First-principles data

r2SCAN gives an O atom (bonded to 2 In, 1 Ga and 1 Zn; 3.91 Å from the defect) at an O vacancy holding two H (charge +2; as one H on metal and a hydroxyl; the missing O was bonded to 3 In and 1 Zn; nearest metals Zn at 1.9 Å, In at 2.1 Å, In at 2.2 Å, In at 2.4 Å and In at 3.6 Å) in amorphous In-Ga-Zn oxide (In:Ga:Zn = 4:1:1) (remark: such values missed their lab check; a learned potential made the glass) an oxygen-17 quadrupolar coupling C_Q of 1.84 MHz and an electric field gradient asymmetry parameter of 0.70.

rev-vdW-DF2 predicts that the reaction Si2* → 2 Si* on Ni-terminated δ-Ni2Si(100) (axes b < a < c) (remark: this method missed its lab check; the saddle has no imaginary mode on a rigid slab) has an ETS − EIS, with the adsorbed reactant as initial state of 0.37 eV.

r2SCAN+rVV10 predicts that a substrate-free ZrO2 film with a thickness of 8 cation layers, cut parallel to the (010) plane of the polar Pca21 crystal (polar axis c, bare) (remark: not checked against measurements) has a surface energy σ (mean of both faces) of 2.09 J m-2, a ΔE_tot w.r.t. the bulk P21/c phase of 472.6 meV per cation, a polymorph energy of the bulk from which the slab was cut, measured from the monoclinic (P21/c) bulk of 34.8 meV per cation and a magnitude of the vacuum-level offset between the two faces of 0.00 eV.

LAK gives beta-LiPb (remark: not checked against measurements; the lattice has imaginary phonons at 295 K in one or more functionals) a total Fermi surface area, summed over both spins of 36.5 Å⁻², a ⟨vF⟩ of 15.9 ×10⁵ m/s and a DOS at EF of 0.319 states/(eV atom).

r2SCAN+rVV10//rev-vdW-DF2 gives cyclo-CH(CH2CH3)CH2CH2CH2CH2 adsorbed on Ir(111) (remark: the same calculation in rev-vdW-DF2 missed its lab check on binding energies) a G_ads (harmonic), 10 Pa, 200 °C of 0.11 eV, a G_ads (harmonic), 10 Pa, 300 °C of 0.38 eV and a G_ads (harmonic), 10 Pa, 400 °C of 0.64 eV.

rev-vdW-DF2 predicts that AlF/NiAl(110), Al/Ni-terminated surface (0.94 nm² cell) (remark: the surface itself rearranges) has a Φ(θ = 12.8 nm⁻²) of 4.68 eV and an average QTAIM (Bader) charge per adsorbate at 12.8 nm⁻² of 0.52 e.

DD-PBE0 on HSE06 geometries gives the Sb(Si)-Va(Si) associate in silicon-I (charge -2, spin 1/2, about D3d symmetry, nucleus: Si with 4 Si at 2.34 to 2.37 Å, 2.34 Å from the atom with the most spin, mean of 12 alike) (remark: probably depends on the cell's size; sensitive to the k-mesh) a N↑ − N↓ in the atom's Voronoi cell of 0.004 electrons.

scalar-relativistic PBE0 gives an isolated system of one neutral oxygen atom and one neutral titanium atom (lowest electronic state found, classical scattering by the repulsive part of the potential, by centre-of-mass energy) (remark: not checked against measurements) a MTCS at 100 eV of 1.97 Å², a MTCS at 300 eV of 1.19 Å², a MTCS at 1000 eV of 0.572 Å² and a MTCS at 3000 eV of 0.233 Å².

r2SCAN-D4/SMD//B3LYP-D4 predicts that the aqueous cleavage of the Si-N bond of Si(NH2)2F-NHSiH3 (a cluster model of silicon nitride) by OH⁻ (2 further explicit waters, etchant at 1 mol/L, associative path) (remark: this method missed its lab check; ωB97M-V's Si-N barriers are far below those from measured etch rates) has an overall free-energy barrier ΔG‡ (25 °C, largest climb from the reactants or any earlier minimum) of 46.5 kJ/mol and a common logarithm of the transition-state theory (TST) rate per bond per second in 1 molar etchant at 25 °C of 4.6.

PBE0-D3(BJ) gives the gas-phase reaction Zn(NEt2)2 + H2O → Zn(NEt2)(OH) + HNEt2 (remark: not checked against measurements; the saddle lies below the separated products; the reactants first form a complex; the barrier from the reactants' complex may be much higher) a ΔH^‡ at 298 K for one step, referenced to isolated reactants of -26.4 kJ/mol and an activation entropy at 298 K and 1 bar for a single step, relative to separated reactants of -150 J/(mol K).

r2SCAN gives an O vacancy in amorphous In-Ga oxide (In:Ga = 1:1) (180-atom sample no. 7, Fermi level at the conduction band minimum, against ½O2) (remark: a learned potential made the glass; not checked against measurements) a minimum formation energy among the sites for charge 0 of 2.48 eV.

r2SCAN predicts that orthorhombic AuLa (space group #63) (r2SCAN structure, axes a < c < b) has an a-axis ρ₀λ figure of merit in the constant-mean-free-path approximation of 14.8 ×10⁻¹⁶ Ω m², a ρλ along the b axis at constant λ of 17.3 ×10⁻¹⁶ Ω m², a ρ₀λ product along c (constant mean free path approximation) of 17.2 ×10⁻¹⁶ Ω m² and a ρλ (constant λ, from direction-averaged σ) of 16.4 ×10⁻¹⁶ Ω m².